In2Al3As5 (C2) by vdW-DF -> me* 0.05 m_0
Mg2CdSnZn4O8 (P1) by DFT (PBE) (remark: doubtful) -> me* 0.72 m_0
Al3InSb3As (R3m) by DFT (PBE) -> me* 0.14 m_0
Pb3ZrHfSnO9 (Pm) by DFT (PBEsol) (remark: doubtful) -> me* 0.36 m_0
Ga8Te3SeS4, free-standing 2D crystal by DFT (PBE) -> me* 0.20 m_0
SiCO4 (Cc) by DFT (PBE) -> me* 0.58 m_0
Cs4BiNbBr4Cl8 (C2/m) by DFT (r2SCAN) (remark: doubtful) -> me* 3.47 m_0
Sr2HfSnO6 (I4/m) by DFT (PBEsol) -> me* 0.36 m_0
Sc5InN6 (C2/m) by DFT (PBE) -> me* 0.31 m_0
In2SbCl (P-6m2), free-standing 2D crystal, 1-layer by rev-vdW-DF2 -> me* 0.24 m_0
gamma-indium monoselenide (R3m), free-standing 2D crystal, number of layers: 3 by r²SCAN+D4 -> me* 0.16 m_0
Cs2SiCl6 (Fm-3m) by DFT (LDA) -> me* 0.66 m_0
SnPtS2Se2 (C2/m) by DFT (PBE) (remark: doubtful: the gap is so narrow that the bands may be inverted) -> me* 0.44 m_0
La2Y2ScAl3O12 (P-4) by DFT (PBEsol) -> me* 0.71 m_0
YAlSc2In2N6 (C2) by DFT (PBE) -> me* 0.50 m_0
titanium orthosilicate (Cmmm) by AM05 -> me* 0.82 m_0